{"formula": "amorphous In-Ga-Zn oxide (In:Ga:Zn = 1:1:4)", "case": "Zn atom (bonded to 4 O and 1 H; to 5 O without the defect; 2.21 Å from the defect) at an O vacancy holding two H (charge 0; as two H on metals; the missing O was bonded to 2 Ga and 1 Zn; nearest metals Zn at 1.9 Å, Ga at 1.9 Å, Ga at 2.1 Å, Ga at 3.0 Å and Ga at 3.1 Å)", "xc": "LAK on r2SCAN geometries", "remark": "such values missed their lab check; a learned potential made the glass; includes a lasting rearrangement of the glass", "⁶⁷Zn quadrupolar coupling constant C_Q [MHz]": 20.1}
{"formula": "amorphous In-Zn oxide (In:Zn = 1:3)", "case": "Zn atom (bonded to 2 O and 1 H; to 4 O without the defect; 1.48 Å from the defect) at an O vacancy holding one H (charge -1; as H on metal; the missing O was bonded to 1 In and 3 Zn; nearest metals Zn at 1.5 Å, Zn at 1.8 Å, In at 2.0 Å, Zn at 2.5 Å and Zn at 3.1 Å)", "xc": "r²SCAN", "remark": "such values missed their lab check; a learned potential made the glass; it may ionize in a larger cell; metals trap two of the electrons, and in HSE06 such forms are almost never as stable as charge +1", "⁶⁷Zn quadrupolar coupling constant C_Q [MHz]": 11.9, "ηQ": 0.34}
{"formula": "amorphous indium gallium zinc oxide with an atomic ratio of In:Ga:Zn = 1:3:6", "case": "Zn atom (bonded to 3 O and 1 H; to 4 O without the defect; 1.84 Å from the defect) (the higher in coupling of 2 such) at an O vacancy holding one H (charge +1; as H on metal; the missing O was bonded to 1 Ga and 3 Zn; nearest metals Zn at 1.7 Å, Zn at 1.9 Å, Zn at 2.2 Å, Ga at 2.9 Å and Zn at 2.9 Å)", "xc": "HSE06 on r2SCAN geometries", "remark": "such values missed their lab check; a learned potential made the glass; the sign means little, as η is near 1", "⁶⁷Zn quadrupolar coupling constant C_Q [MHz]": -24.0}
{"formula": "amorphous Ga-Zn oxide (Ga:Zn = 1:5)", "case": "Zn atom (bonded to 4 O at 1.94 to 2.00 Å), defect-free, quenched sample 1", "xc": "r²SCAN", "remark": "such values missed their lab check; a learned potential made the glass", "⁶⁷Zn quadrupolar coupling constant C_Q [MHz]": -10.4, "ηQ": 0.68}
{"formula": "amorphous In-Zn oxide (In:Zn = 1:1)", "case": "Zn atom (bonded to 4 O; 3.90 Å from the defect) at interstitial H (charge -1; as a hydroxyl; nearest metals Zn at 2.7 Å, In at 2.7 Å, In at 2.8 Å, Zn at 2.8 Å and In at 3.0 Å)", "xc": "HSE06 on r2SCAN geometries", "remark": "such values missed their lab check; a learned potential made the glass; it may ionize in a larger cell; metals trap two of the electrons, and in HSE06 such forms are almost never as stable as charge +1; includes a lasting rearrangement of the glass", "⁶⁷Zn quadrupolar coupling constant C_Q [MHz]": 24.3}
{"formula": "amorphous Ga-Zn oxide (Ga:Zn = 5:1)", "case": "Zn atom (bonded to 4 O; to 5 O without the defect; 2.21 Å from the defect) at an O vacancy (charge 0; the missing O was bonded to 2 Ga and 2 Zn; nearest metals Zn at 1.6 Å, Ga at 1.6 Å, Zn at 2.2 Å, Ga at 2.3 Å and Ga at 3.2 Å)", "xc": "LAK on r2SCAN geometries", "remark": "such values missed their lab check; a learned potential made the glass", "⁶⁷Zn quadrupolar coupling constant C_Q [MHz]": 14.0}
{"formula": "a-InGaZnO4", "case": "Zn atom (bonded to 4 O; 3.61 Å from the defect) at an O vacancy holding two H (charge 0; as two H on metals; the missing O was bonded to 2 Ga and 1 Zn; nearest metals Ga at 1.9 Å, Zn at 2.1 Å, Ga at 2.5 Å, Ga at 3.1 Å and Zn at 3.4 Å)", "xc": "HSE06 on r2SCAN geometries", "remark": "such values missed their lab check; a learned potential made the glass", "⁶⁷Zn quadrupolar coupling constant C_Q [MHz]": 31.9}
{"formula": "amorphous indium gallium zinc oxide with an atomic ratio of In:Ga:Zn = 2:1:3", "case": "Zn atom (bonded to 4 O; 3.97 Å from the defect) at interstitial H (charge +1; as a hydroxyl; nearest metals Zn at 2.4 Å, Zn at 2.4 Å, In at 2.7 Å, In at 2.8 Å and In at 2.8 Å)", "xc": "HSE06 on r2SCAN geometries", "remark": "such values missed their lab check; a learned potential made the glass", "⁶⁷Zn quadrupolar coupling constant C_Q [MHz]": -12.6}
{"formula": "indium zinc oxide (amorphous, 2 In per 1 Zn)", "case": "Zn atom (bonded to 4 O; 3.89 Å from the defect) at interstitial H (charge +1; as a hydroxyl; nearest metals Zn at 2.7 Å, In at 2.7 Å, In at 2.9 Å, Zn at 3.0 Å and In at 3.2 Å)", "xc": "LAK on r2SCAN geometries", "remark": "such values missed their lab check; a learned potential made the glass", "⁶⁷Zn quadrupolar coupling constant C_Q [MHz]": -22.2}
{"formula": "amorphous indium gallium zinc oxide with an atomic ratio of In:Ga:Zn = 5:1:6", "case": "Zn atom (bonded to 4 O; to 5 O without the defect; 3.97 Å from the defect) at an O vacancy holding one H (charge +1; as H on metal; the missing O was bonded to 1 In, 1 Ga and 2 Zn; nearest metals Zn at 1.9 Å, In at 2.0 Å, Ga at 2.9 Å, Zn at 3.5 Å and Zn at 3.6 Å)", "xc": "r²SCAN", "remark": "such values missed their lab check; a learned potential made the glass; includes a lasting rearrangement of the glass", "⁶⁷Zn quadrupolar coupling constant C_Q [MHz]": 26.0, "ηQ": 0.80}
{"formula": "amorphous In-Ga-Zn oxide (In:Ga:Zn = 2:1:1)", "case": "Zn atom (neighbours O at 1.95, 2.03 and 2.05 Å; H at 1.65 Å; nearest metal Zn at 2.97 Å; 1.65 Å from the defect) at an O vacancy holding one H (charge +1; as H on metal; the missing O was bonded to 1 In, 1 Ga and 1 Zn; nearest metals Zn at 1.7 Å, In at 2.1 Å, Ga at 2.5 Å, Ga at 3.0 Å and Zn at 3.6 Å)", "xc": "r²SCAN", "remark": "such values missed their lab check; a learned potential made the glass; includes a lasting rearrangement of the glass", "⁶⁷Zn quadrupolar coupling constant C_Q [MHz]": 19.8, "ηQ": 0.26}
{"formula": "amorphous In-Ga-Zn oxide (In:Ga:Zn = 1:3:2)", "case": "Zn atom (bonded to 6 O at 2.02 to 2.33 Å), defect-free, quenched sample 2", "xc": "r2SCAN with semicore states", "remark": "such values missed their lab check; a learned potential made the glass", "⁶⁷Zn quadrupolar coupling constant C_Q [MHz]": 11.5}
{"formula": "amorphous indium gallium zinc oxide with an atomic ratio of In:Ga:Zn = 2:2:1", "case": "Zn atom (bonded to 4 O at 1.92 to 2.17 Å), pristine, quenched model 4", "xc": "HSE06 on r2SCAN geometries", "remark": "such values missed their lab check; a learned potential made the glass", "⁶⁷Zn quadrupolar coupling constant C_Q [MHz]": 24.6}
{"formula": "amorphous indium gallium zinc oxide with an atomic ratio of In:Ga:Zn = 2:1:2", "case": "Zn atom (bonded to 4 O at 1.91 to 2.02 Å), pristine, quenched model 3", "xc": "r2SCAN with semicore states", "remark": "such values missed their lab check; a learned potential made the glass", "⁶⁷Zn quadrupolar coupling constant C_Q [MHz]": 20.3}
{"formula": "amorphous indium gallium zinc oxide with an atomic ratio of In:Ga:Zn = 2:3:1", "case": "Zn atom (bonded to 4 O; 3.68 Å from the defect) at an O vacancy (charge +2; the missing O was bonded to 1 In and 2 Ga; nearest metals Ga at 2.2 Å, In at 2.3 Å, Ga at 2.4 Å, Ga at 3.4 Å and Zn at 3.5 Å)", "xc": "r²SCAN", "remark": "such values missed their lab check; a learned potential made the glass", "⁶⁷Zn quadrupolar coupling constant C_Q [MHz]": -23.0, "ηQ": 0.62}
{"formula": "indium zinc oxide (amorphous, 1 In per 2 Zn)", "case": "Zn atom (bonded to 4 O; to 5 O without the defect; 2.41 Å from the defect) at an O vacancy (charge +2; the missing O was bonded to 3 In and 2 Zn; nearest metals Zn at 2.2 Å, In at 2.4 Å, In at 2.4 Å, Zn at 2.4 Å and In at 2.6 Å)", "xc": "r²SCAN", "remark": "such values missed their lab check; a learned potential made the glass", "⁶⁷Zn quadrupolar coupling constant C_Q [MHz]": 20.0, "ηQ": 0.69}
{"formula": "gallium zinc oxide (amorphous, 1 Ga per 2 Zn)", "case": "Zn atom (bonded to 4 O at 1.93 to 2.12 Å), pristine, quenched model 1", "xc": "HSE06 on r2SCAN geometries", "remark": "such values missed their lab check; a learned potential made the glass", "⁶⁷Zn quadrupolar coupling constant C_Q [MHz]": 19.8}
{"formula": "amorphous indium gallium zinc oxide with an atomic ratio of In:Ga:Zn = 1:1:2", "case": "Zn atom (bonded to 4 O; 2.68 Å from the defect) at an O vacancy holding two H (charge +2; as one H on metal and a hydroxyl; the missing O was bonded to 2 In and 2 Zn; nearest metals Zn at 1.8 Å, In at 2.1 Å, In at 2.4 Å, Zn at 3.0 Å and Ga at 3.4 Å)", "xc": "LAK on r2SCAN geometries", "remark": "such values missed their lab check; a learned potential made the glass", "⁶⁷Zn quadrupolar coupling constant C_Q [MHz]": 21.0}
{"formula": "amorphous indium gallium zinc oxide with an atomic ratio of In:Ga:Zn = 4:2:3", "case": "Zn atom (bonded to 4 O at 1.92 to 2.05 Å), pristine, quenched model 4", "xc": "HSE06 on r2SCAN geometries", "remark": "such values missed their lab check; a learned potential made the glass", "⁶⁷Zn quadrupolar coupling constant C_Q [MHz]": 26.1}
{"formula": "amorphous In-Zn oxide (In:Zn = 1:5)", "case": "Zn atom (bonded to 5 O at 1.96 to 2.20 Å), defect-free, quenched sample 2", "xc": "r2SCAN with semicore states", "remark": "such values missed their lab check; a learned potential made the glass", "⁶⁷Zn quadrupolar coupling constant C_Q [MHz]": 17.8}
{"formula": "amorphous In-Ga-Zn oxide (In:Ga:Zn = 1:4:1)", "case": "Zn atom (bonded to 4 O at 1.88 to 1.96 Å), defect-free, quenched sample 1", "xc": "r²SCAN", "remark": "such values missed their lab check; a learned potential made the glass", "⁶⁷Zn quadrupolar coupling constant C_Q [MHz]": -15.1, "ηQ": 0.84}
{"formula": "amorphous indium gallium zinc oxide with an atomic ratio of In:Ga:Zn = 3:1:2", "case": "Zn atom (bonded to 4 O; 3.36 Å from the defect) at an O vacancy holding one H (charge +1; as H on metal; the missing O was bonded to 3 In; nearest metals In at 2.1 Å, In at 2.2 Å, In at 2.6 Å, Zn at 3.3 Å and Zn at 3.5 Å)", "xc": "LAK on r2SCAN geometries", "remark": "such values missed their lab check; a learned potential made the glass", "⁶⁷Zn quadrupolar coupling constant C_Q [MHz]": 25.4}
{"formula": "gallium zinc oxide (amorphous, 1 Ga per 1 Zn)", "case": "Zn atom (with a share of the trapped electrons; neighbours O at 1.99, 2.00 and 2.06 Å; nearest metal Ga at 2.43 Å; 1.84 Å from the defect) at an O vacancy (charge 0; the missing O was bonded to 2 Ga and 1 Zn; nearest metals Ga at 1.4 Å, Zn at 1.8 Å, Ga at 2.1 Å, Ga at 3.3 Å and Zn at 3.3 Å)", "xc": "LAK on r2SCAN geometries", "remark": "such values missed their lab check; a learned potential made the glass", "⁶⁷Zn quadrupolar coupling constant C_Q [MHz]": -19.6, "ηQ": 0.59}